When Ni2SrAs2 [I4/mmm] (ε_biax = +3% in the (001) plane) is calculated with RPBE, the lowest zone-center optical phonon frequency (negative if imaginary) is 44.51 1/cm.

When ordered Ga0.75Al0.25As [Pmm2] (ε_biax = -1% in the (100) plane) is calculated with PBEsol, the lowest zone-center optical phonon frequency (negative if imaginary) is 70.59 1/cm.

When Al3P2As [P3m1] (+2.25% biaxial strain in the (10-10) plane, other dimensions held) is calculated with GFN1-xTB (tight binding), the lowest zone-center optical phonon frequency (negative if imaginary) is 64.39 1/cm.

When SnZrSrPbO6 [F-43m] is calculated with rVV10, the lowest zone-center optical phonon frequency (negative if imaginary) is -166.5 1/cm.

We ran r2SCAN on NiLi2O2 [Immm] and found that its lowest zone-center optical phonon frequency (negative if imaginary) is 281.9 1/cm.

We ran rev-vdW-DF2 on 2H-tungsten(IV) selenide and found that its lowest zone-center optical phonon frequency (negative if imaginary) is 22.32 1/cm.

When In2KCl3 [Immm] is calculated with r2SCAN, the lowest zone-center optical phonon frequency (negative if imaginary) is -80.06 1/cm, the ε_∞ (isotropic average) is 3.980 and the directionally averaged long-wavelength refractive index is 1.995.

We ran MACE-MPA-0 (machine-learned potential) on Ga2Y [P6/mmm] and found that its lowest zone-center optical phonon frequency (negative if imaginary) is 39.08 1/cm.

We ran PBEsol on Hg2GaK [F-43m] (constrained to the KIn2Ga lattice) and found that its lowest zone-center optical phonon frequency (negative if imaginary) is 52.56 1/cm.

When PdNiMn2Sb2 [R3m] is calculated with PET-OMat-S (machine-learned potential), the lowest zone-center optical phonon frequency (negative if imaginary) is 76.51 1/cm.

When Sn3ZrS8 [R-3m] is calculated with MACE-MPA-0 (machine-learned potential), the lowest zone-center optical phonon frequency (negative if imaginary) is 52.51 1/cm.

We ran LDA on a freestanding sheet of MoSTe (biaxial in-plane strain ε = -1.5%) and found that its lowest zone-center optical phonon frequency (negative if imaginary) is 163.4 1/cm.

When BiInNi6 [Pmm2] is calculated with PET-OMat-S (machine-learned potential), the lowest zone-center optical phonon frequency (negative if imaginary) is 83.46 1/cm.

We ran PBEsol on ordered Sn0.2Si0.8C [P3m1] (+4.5% [11-20] uniaxial strain, lateral dimensions fixed) and found that its lowest zone-center optical phonon frequency (negative if imaginary) is 99.26 1/cm, its ε_∞ (isotropic average) is 7.855 and its directionally averaged long-wavelength refractive index is 2.803.

We ran rev-vdW-DF2 on Al2TlCSb [P4mm] and found that its lowest zone-center optical phonon frequency (negative if imaginary) is 39.74 1/cm.

We ran PBE on Sn3Ti2O10 [Cmmm] and found that its lowest zone-center optical phonon frequency (negative if imaginary) is 62.46 1/cm.

When NbSiC2 [P6_3mc] is calculated with PET-OMAD-S (machine-learned potential), the lowest zone-center optical phonon frequency (negative if imaginary) is 44.96 1/cm.

We ran PBEsol on CsNaSe [P4/nmm] and found that its lowest zone-center optical phonon frequency (negative if imaginary) is -80.15 1/cm.

We ran PBE on tetragonal calcium dicarbide and found that its lowest zone-center optical phonon frequency (negative if imaginary) is 213.7 1/cm and its ε_∞ (isotropic average) is 3.956.

We ran LDA on InAl2NAs2 [I-4m2] and found that its lowest zone-center optical phonon frequency (negative if imaginary) is 56.20 1/cm.

When Sc2BN3 [P-3m1] is calculated with PW91, the lowest zone-center optical phonon frequency (negative if imaginary) is -510.3 1/cm.

We ran PBEsol on hcp Ag [P63/mmc] (-1.2% biaxial strain in the (10-10) plane) and found that its lowest zone-center optical phonon frequency (negative if imaginary) is 74.59 1/cm.

When GaIn6As7 [R3m] is calculated with SevenNet-0 (machine-learned potential), the lowest zone-center optical phonon frequency (negative if imaginary) is 21.71 1/cm.

We ran PBE+D3(BJ) on BiSbSeTe2 [R3m] and found that its lowest zone-center optical phonon frequency (negative if imaginary) is 45.39 1/cm.